Calculations on Mg2AgAu4Al (R-3m, No. 166) with r2SCAN yield a maximum ρλ over the transport axes of 12.7 ×10⁻¹⁶ Ω m².
Calculations on Cs3Pu4Br12 (Immm, No. 71) with r2SCAN+rVV10 yield a site-resolved magnetic moment (Pu) of 5.36 μ_B.
With r2SCAN, we obtain for CsTbP4O12 (P21, No. 4) a n(Cs 5p) per atom summed over filled states of 6.0, a Cs 5p-band center vs. VBM (occupied states) of -5.47 eV, a n(Tb 5d) per atom summed over filled states of 1.1, a Tb 5d-band center vs. VBM (occupied states) of -3.61 eV, a n(P 3p) per atom summed over filled states of 1.1 and a P 3p-band center vs. VBM (occupied states) of -5.53 eV.
With r2SCAN, we obtain for TaNb2Ir (Ama2, No. 40) a n(Ta 5d) per atom summed over filled states of 3.9, an occupied Ta 5d band center relative to the Fermi level of -2.54 eV, a n(Nb 4d) per atom summed over filled states of 4.2, an occupied Nb 4d band center relative to the Fermi level of -2.51 eV, a n(Ir 5d) per atom summed over filled states of 7.8 and an occupied Ir 5d band center relative to the Fermi level of -3.65 eV.
Calculations on RbMnAs (P4/nmm) with r2SCAN+rVV10 yield a me* (DOS) of 0.29 m_e, a CB effective density of states at 300 K of 3.9e+18 per cm³, a separation between the lowest conduction band and the next one of the same spin of 0.16 eV, a hole effective mass of 0.83 m_e, a m*_DOS,h of 2.8 m_e and an effective density of states at the valence band edge at 300 K of 1.2e+20 per cm³.
Calculations on Co3Ni2Pt2 (C2/m, No. 12) with r2SCAN yield a heat of formation of -0.08 eV atom⁻¹.
Calculations on ZrV2P (Cmcm, No. 63) with r2SCAN yield a maximum ρλ over the transport axes of 22.7 ×10⁻¹⁶ Ω m².
With r2SCAN+SOC, we obtain for BiB3O6 (Pca21) a spin-orbit-induced spin splitting in the valence band of 0.00 meV and a SOC-induced conduction-band spin splitting of 190 meV.
Calculations on LaHfNi10 (Pmmm, No. 47) with r2SCAN yield a density of electronic states at εF of 0.71 per eV per atom.
With r2SCAN, we obtain for YAu2Sb (R3m, No. 160) an absorptive part of the interband relative permittivity at 0.5 eV of 16, an absorptive part of the interband relative permittivity at 0.75 eV of 24, an absorptive part of the interband relative permittivity at 1 eV of 25, an absorptive part of the interband relative permittivity at 1.25 eV of 30, an absorptive part of the interband relative permittivity at 1.5 eV of 29 and an absorptive part of the interband relative permittivity at 2 eV of 23.
Calculations on YCoAg (Cmcm, No. 63) with r2SCAN yield a dNN(Co–Co) of 2.19 Å, a distance between the nearest cobalt and silver atoms of 2.80 Å and a distance between the nearest yttrium and cobalt atoms of 2.91 Å.
With r2SCAN, we obtain for Zr3Fe8Al (R3m, No. 160) a C11 of 255 GPa, a C12 of 89.9 GPa, a C13 of 79.2 GPa, a C33 of 264 GPa, a C44 of 72.4 GPa and a C14 of -13.4 GPa.
With r2SCAN+rVV10, we obtain for C26H37ClO6SSi (P1, No. 1) an energy separation between the two highest valence bands of 0.18 eV.
Calculations on RhPd2Sb6 (P-31m, No. 162) with r2SCAN yield a n(Rh 4d) per atom summed over filled states of 8.4, an occupied Rh 4d band center relative to the Fermi level of -2.71 eV, a n(Pd 4d) per atom summed over filled states of 9.2, an occupied Pd 4d band center relative to the Fermi level of -3.99 eV, a n(Sb 5s) per atom summed over filled states of 1.7 and an occupied Sb 5s band center relative to the Fermi level of -9.34 eV.
With r2SCAN+rVV10, we obtain for Sr6PN2 (R-3, No. 148) a mean Bader charge on strontium atoms of 1.22 e, a mean Bader charge on phosphorus atoms of -2.29 e and a mean Bader charge on nitrogen atoms of -2.05 e.
With r2SCAN, we obtain for Y3Fe4Al2 (P-1, No. 2) a V/N of 17.9 Å3/atom.
Calculations on V6InSn (Pm-3, No. 200) with r2SCAN (remark: metallic, and in good metals electrons carry most of the heat) yield a B/G of 1.78, a vl of 5.31 km s⁻¹, a transverse acoustic velocity of 3.01 km s⁻¹, a Debye sound velocity vD of 3.35 km s⁻¹, a Debye temp. of 396 K and a theoretical minimum κL of 0.99 W/(m K).
With r2SCAN, we obtain for Y2SnN (R-3m) a density of electronic states at εF of 0.27 per eV per atom.
Calculations on RhGaAl (I4mm, No. 107) with r2SCAN yield a visible transmittance T_vis at a film thickness of 10 nm of 29 %, a width of the hyperbolic region of 0.00 eV and an average interband contribution to Im(ε) in the 800–2500 nm range of 3.6.
Calculations on scheelite LuNbO4 with r2SCAN yield a mean Bader charge on lutetium atoms of 2.28 e, a mean Bader charge on niobium atoms of 2.80 e and a mean Bader charge on oxygen atoms of -1.27 e.
Calculations on NaYW2O8 (I-4, No. 82) with r2SCAN yield an atomisation energy per atom including spin-orbit effects of 6.33 eV atom⁻¹.
Calculations on IrSbS (Pbca, No. 61) with r2SCAN yield a heat of formation of -0.58 eV atom⁻¹.
Calculations on Cr2V4S9 (C2/c, No. 15) with r2SCAN yield a density of electronic states at εF of 0.40 per eV per atom.
With r2SCAN, we obtain for Ir2Al3 (P-3m1, No. 164) a maximum ρλ over the transport axes of 13.0 ×10⁻¹⁶ Ω m².